rutile (TiO2), substitutional cobalt on the titanium site (Co(Ti)), charge -1, spin 2, about D2h symmetry, nucleus: Ti with 6 O at 1.94 to 1.99 Å, 3.55 Å from the atom with the most spin, mean of 4 alike by HSE06 hybrid DFT (remark: hardly checked against measurements for such a metal; the ground state is unsure) => isotropic HFCC of titanium-47 -0.19 MHz, ⁴⁷Ti anisotropic hyperfine coupling b (A∥ = a + 2b) -0.18 MHz
an extra Zn atom in amorphous Cu50Ta50, relaxed from the largest voids, mean over sites by r2SCAN meta-GGA (remark: not checked against measurements; a learned potential made the glass) => incorporation energy with respect to bulk Zn 0.29 eV, insertion energy at the transition state of the easiest hop, with respect to bulk Zn 1.17 eV
amorphous Ga2O3, Ga atom (bonded to 5 O; 3.63 Å from the defect) at an O vacancy (charge +2; the missing O was bonded to 3 Ga; nearest metals Ga at 2.1 Å, Ga at 2.2 Å, Ga at 3.0 Å, Ga at 3.1 Å and Ga at 3.3 Å) by HSE06 on r2SCAN geometries (remark: such values missed their lab check; a learned potential made the glass; the sign means little, as η is near 1) => ⁷¹Ga quadrupolar coupling constant C_Q -17.9 MHz
BH3(ads) → BH2(ads) + H(ads) on Me-amd-precovered (2.5 nm⁻²) Rh(111), 1.57 nm² cell, Me-amd: N,N'-dimethylacetamidinate by harmonic transition-state theory on rev-vdW-DF2 (remark: this method missed its lab check on clean surfaces' barriers; any barrier to entering the layer is left out) => log10 of the reactive sticking coefficient at 300 °C, neglecting site blocking by the layer 0.0
amorphous indium gallium zinc oxide with an atomic ratio of In:Ga:Zn = 1:1:2, 11 O atoms (those within 4 Å of the defect) at an O vacancy (charge 0; the missing O was bonded to 2 In and 1 Ga; nearest metals Ga at 1.5 Å, In at 1.7 Å, In at 2.2 Å, Ga at 3.3 Å and Ga at 3.5 Å) by r2SCAN meta-GGA (remark: not checked against measurements; a learned potential made the glass) => average initial-state O 1s BE shift vs. the same atoms in the defect-free cell -0.12 eV
the reaction HCOOH* → COOH* + H* on Ir(111) precovered with 2.9 CH2CHCH2 per nm², 1.03 nm² cell by RPBE//rev-vdW-DF2 (remark: not checked against measurements) => reaction energy with each species adsorbed separately -0.38 eV
adatom of fluorine on the (10-10)-oriented ruthenium surface, 1.4 F/nm², most stable site by rev-vdW-DF2 => z(F) − z(top atoms of clean surface) 1.71 Å, shortest F–Ru distance 2.12 Å, Bader charge of the fluorine atom -0.62 e
ordered Ga0.75Al0.25P (space group P-43m), substitutional carbon on the aluminum site (C(Al)), alloy with an ordered atomic arrangement by G0W0@r2SCAN + r2SCAN relaxation energies (remark: a charge may not be stable; not converged with the cell's size; not checked against measurements) => ε(+1/0) − Ev 1.64 eV, acceptor ionization energy (0/-1) 1.63 eV
the reaction Zr(C2H4)Cp2Cl* → ZrCp2Cl* + C2H4* on Al-terminated D023-ZrAl3(110) by harmonic transition-state theory on optB88-vdW//rev-vdW-DF2 (remark: the same calculation in rev-vdW-DF2 missed its lab check on barriers; a lower path, on which other bonds change too, may exist; the barrier may be far too high, as the path may not begin at the reactant's lowest pose) => log₁₀ of the forward rate constant kf (s⁻¹) at 200 °C 6.0, log₁₀ of the forward rate constant kf (s⁻¹) at 300 °C 7.1, log₁₀ of the forward rate constant kf (s⁻¹) at 400 °C 7.9, log10(k_rev/s⁻¹) at 300 °C, per site at unit coverages 2.0
interstitial H near the interface of amorphous HfO2 on amorphous In2O3, 4.9 Å into the amorphous In2O3 from interface 1, bonded to 1 O at charge +1, bonded to 1 In at charge -1, Fermi level at the VBM of amorphous In2O3, against H2 molecules by HISS (remark: one site in one model; not checked against measurements) => ΔHf (q = +1) -4.22 eV, ΔHf (q = -1) 4.75 eV
rearranged form of amorphous SiO2 with F, one impact of a neutral 35 eV Ar atom, incident along the normal, aimed at a point 0.1 Å from the highest atom, which is F, on a line that passes 0.10 Å from F 0.8 Å above the top and 1.02 Å from Si 0.4 Å below the top, slab at 0 K by r2SCAN molecular dynamics (remark: the total energy wasn't well conserved; one trajectory, not a mean; a learned potential made the glass) => peak recoil kinetic energy of any single O atom in the slab 2.94 eV, peak recoil kinetic energy of any single Si atom in the slab 5.76 eV, peak recoil kinetic energy of any single F atom in the slab 18.26 eV
GaN, substitutional boron on the gallium site (B(Ga)), charge +1, C3v symmetry, local vibrational mode: the highest of 6, 2-fold degenerate by r2SCAN meta-GGA => harmonic vibrational frequency shift on substituting ¹⁰B for the defect's ¹¹B 30.0 1/cm
zinc blende AlN with Mg on 8.33% of the cation sites and V on 4.17% of the cation sites, stress-free, one quasi-random Al42Mg4V2N48 cell by r2SCAN+rVV10 => average effective coordination number of N 3.9, average first-shell bond length of N 1.894 Å
2H-MoS2 (space group P63/mmc), C on S's site next to C on S's site, 2H polytype, at the measured lattice, charge -1, D3h symmetry, atom: the other of the defect's two C, with 1 C and 3 Mo as neighbours by r2SCAN meta-GGA => Einstein frequency along the stiffest axis (all other atoms fixed) 654 1/cm, ν̃_E (intermediate-stiffness axis, all other atoms fixed) 650 1/cm, Einstein-oscillator wavenumber ν̃_E for one atom vibrating along its axis of smallest force constant in an otherwise rigid lattice 582 1/cm
C-type Y2O3, fluorine-germanium pair (F(O)–Ge(Y)), charge 0, on the Y site with 6 O at 2.28 Å, atom: Y with 5 O at 2.23 to 2.32 Å and 1 F at 2.25 Å, 2.2 Å from the defect by r2SCAN meta-GGA => net Bader charge on Y in the ground state 2.21 e, change in Y Bader charge relative to the perfect crystal 0.01 e
fluorinated monoclinic HfO2(-111) surface at a F coverage of 18.3 nm⁻², reaction Hf* + 4 F* + 3 Htfac(g) → Hf vacancy + HfF(tfac)3(g) + 3 HF(g) (tfac = trifluoroacetylacetonate) at a top Hf atom (originally bonded to 6 F; already out on the surface, 6.3 Å from its lattice site), rebuilt surface structure, A_cell = 1.31 nm² by RPBE//r2SCAN+rVV10 (remark: r2SCAN+rVV10 missed its lab check on which materials etch; the surface has many rebuilt forms, and lower ones may exist; the surface is metastable, as it has a lower form) => overall energy of reaction per atom etched 1.83 eV
gas-phase reaction between SiBr4 and SiF2 yielding the insertion product SiBr3SiBrF2 by PW6B95-D3(BJ)//ωB97X-D3(BJ) => ΔrH(298 K) -139.0 kJ mol⁻¹
MoO2I2 adsorbed on Mo(321) precovered with 7.2 CO per nm², 1.11 nm² cell by rev-vdW-DF2 (remark: the layer rearranges into a higher form than its reference, and a lower one may exist; it may split as it lands) => nearest-neighbour distance from adsorbate Mo to surface Mo 2.53 Å, shortest I–Mo bond length between adsorbate and surface 2.77 Å, shortest O–Mo bond length between adsorbate and surface 2.02 Å, longest Mo–I bond in the adsorbed species 3.13 Å, longest Mo–O bond in the adsorbed species 2.08 Å
NiSi (space group Pnma), MnP-type, axes b < a < c, loaded in hydrostatic tension by r2SCAN meta-GGA => elastic modulus under equal triaxial loading (3B = 3 × bulk modulus) 534 GPa
gaseous AuO, name: gold monoxide by binary-encounter-Bethe (BEB) theory on G0W0 levels//ωB97X-D3(BJ) (remark: not checked against measurements) => total ionisation cross section σ_ion for 10 eV electrons 0.00726 Å², total ionisation cross section σ_ion for 12 eV electrons 0.315 Å², total ionisation cross section σ_ion for 15 eV electrons 1.40 Å², total ionisation cross section σ_ion for 20 eV electrons 3.27 Å², total ionisation cross section σ_ion for 30 eV electrons 5.66 Å², total ionisation cross section σ_ion for 50 eV electrons 7.67 Å²
CH2* on NiSi2(111) (Si-terminated) with 7.8 O per nm² pre-adsorbed, cell cross-section 1.15 nm^2 by rev-vdW-DF2 (remark: the surface itself rearranges; the layer rearranges into a lower form than its reference; an adsorbed state may be short-lived; the layer has a lower arrangement that the search missed; the search may have missed a lower arrangement of the layer; may include a further rebuilding of the surface) => net adsorbate charge (Bader partitioning of the electron density) -0.81 e, adsorption-induced work function change -0.16 eV, highest adsorbate normal-mode frequency (harmonic approximation) 3066 1/cm
OH-terminated amorphous InGaZnO4 (6.9 OH nm⁻²), C atom (in C6H18N3Ta; bonded to 3 H and N; one of 6 alike) of the adsorbed product of the step O-H* + O-Ta(NMe2)4* → (O)2Ta(NMe2)3* + HNMe2 (earlier: Ta(NMe2)5 binds at O-H and loses NMe2 as HNMe2), surface concentration Γ = 0.86 nm⁻² by HSE06 ΔSCF on r2SCAN+rVV10 geometries (remark: its lab check passed, but had no case like this; one small patch, and a learned potential made the glass; the surface is metastable, as it has a lower form; the product may have lower forms) => C 1s binding energy (referenced to the vacuum level of the adsorbate-free surface, calibrated to one measured line) 291.12 eV
gaseous WCl5(NHtBu), name: (tert-butylamido)pentachlorotungsten by binary-encounter-Bethe (BEB) theory on G0W0 levels//ωB97X-D3(BJ) (remark: not checked against measurements) => ⟨σ_ion v⟩ for Maxwellian electrons at kT_e = 2 eV 7.5e-16 m³/s, ⟨σ_ion v⟩ for Maxwellian electrons at kT_e = 3 eV 6.9e-15 m³/s, ⟨σ_ion v⟩ for Maxwellian electrons at kT_e = 5 eV 4.8e-14 m³/s, ⟨σ_ion v⟩ for Maxwellian electrons at kT_e = 10 eV 2.6e-13 m³/s
Nb2N (space group P-31m), Zn in solid solution, chemical potentials bounded by the elemental phases or spontaneous vacancy formation, competing compounds not considered by optB86b-vdW on r2SCAN geometries (remark: not checked against measurements) => equilibrium activation energy for diffusion by the interstitial mechanism, relative to its most stable site (Nb-rich limit) 3.57 eV, equilibrium activation energy for diffusion by the interstitial mechanism, relative to its most stable site (N-rich limit) 5.15 eV
amorphous InZnO_x (In/Zn = 5/1), O atom (of those within 4 Å) whose 1s level changes most at an O vacancy (charge +2) by r2SCAN with half a core hole (remark: such values missed their lab check; a learned potential made the glass; some sites aren't minima in HSE06; some sites include a lasting rearrangement of the glass) => O K-edge onset (σ = 0.25 Mb, 1 eV broadening, calibrated to expt. ZnO peak, avg. of 34 sites) 531.03 eV, minimum O K-edge absorption onset over 34 sites (cross-section threshold 0.25 Mb, 1 eV broadening, calibrated to the measured ZnO peak) 529.89 eV, maximum O K-edge absorption onset over 34 sites (cross-section threshold 0.25 Mb, 1 eV broadening, calibrated to the measured ZnO peak) 531.62 eV, 1σ width of the distribution of O K-edge absorption onset energies over 34 sites 0.35 eV, mean O K-edge leading-edge position at 0.25 Mb for the 4 sites with 2 In and 1 Zn in the first coordination shell (1 eV broadening, calibrated to the experimental ZnO peak position) 531.04 eV, O K-edge XAS onset energy averaged over the 7 sites coordinated by 3 In (at a cross section of 0.25 Mb, broadened by 1 eV, aligned to the experimental ZnO peak) 530.64 eV
a shorted capacitor of tetragonal (P4mm) PbTiO3 (001) between Pt(001) electrodes, 17 cation planes thick, ending in PbO, fcc Pt strained to fit the film, abrupt single-domain model, with Ba in place of all the outermost cations at its top interface, polarized away from the top interface by TASK on r2SCAN+rVV10 geometries (remark: the same calculation in HSE06 missed its lab check) => n-type SBH (polarization away from the interface) 1.88 eV, n-type SBH (polarization into the interface) 1.14 eV, hole barrier Φh at the interface with negative bound polarization charge 0.66 eV, p-type SBH (polarization into the interface) 1.40 eV
4H-SiC, aluminum-carbon pair (Al(Si)–C(Si)), 4H polytype, charge 0, spin 1/2, on the quasi-cubic site of Si and the quasi-cubic site of Si, about C1 symmetry, nucleus: Si with 4 C at 1.86 to 1.94 Å, 1.94 Å from the atom with the most spin by r2SCAN on HSE06 geometries (remark: the isotropic part lacks core polarization) => Fermi-contact hyperfine coupling a for silicon-29 20.2 MHz, silicon-29 dipolar hyperfine coupling constant (A∥ − A_iso)/2 -0.36 MHz
monoclinic ZrO2 (space group P21/c), chlorine-hafnium pair (Cl(O)–Hf(Zr)), charge 0, spin 1/2, on the O site with 3 Zr at a mean 2.09 Å, about C1 symmetry, nucleus: Zr with 6 O at 2.10 to 2.27 Å and 1 Cl at 2.44 Å, with the most spin by DD-PBE0 on HSE06 geometries => atomic spin population (Voronoi partitioning) 0.378 electrons
2-atom Ag cluster on β-Si3N4(10-10) with 4.5 NH2 and 4.5 NH per nm², lowest-lying isomer found, unreacted with the support by r2SCAN+rVV10 (remark: this method missed its lab check; may include a change of the surface itself) => per-atom dissociation energy of the supported cluster into isolated adatoms 1.08 eV, energy to remove one atom from the cluster as an isolated adatom 2.16 eV, energy per atom above the bulk-metal reference 1.37 eV, per-atom atomisation energy of the adsorbed cluster into gas-phase atoms, leaving the clean slab 1.80 eV
reaction ZrCp2Cl2* → ZrCpCl2* + (Cp)* on Si-terminated ZrSi2(021) (axes c < a < b) by rev-vdW-DF2 (remark: this method puts whole depositions too far uphill) => reaction energy with each species adsorbed separately -0.93 eV
AlN, calcium-titanium pair (Ca(Al)–Ti(Al)), charge -1, spin 1/2, about Cs symmetry, nucleus: Al with 4 N at 1.84 to 1.90 Å, 3.16 Å from the atom with the most spin, mean of 2 alike by HSE06 hybrid DFT (remark: the isotropic part lacks core polarization) => ²⁷Al principal hyperfine constant Aii (smallest in magnitude) 8.35 MHz, intermediate-magnitude principal component of A(²⁷Al) 8.59 MHz, largest-magnitude principal component of A(²⁷Al) 11.4 MHz
distorted cubic TaN(100) without adsorbates, O atom (bonded to H and C, and to Ta of the surface) of intact adsorbed EtCOOH, surface concentration Γ = 0.65 nm⁻² by RPBE ΔSCF on r2SCAN+rVV10 geometries (remark: its lab check passed, but had no case like this; the thin slab distorts; the surface is metastable, as it has a lower form; the slab is probably too thin, so it may be 0.4 eV off; at best metastable, as a reacted form is lower) => O 1s binding energy (referenced to the Fermi level, calibrated to one measured line) 533.61 eV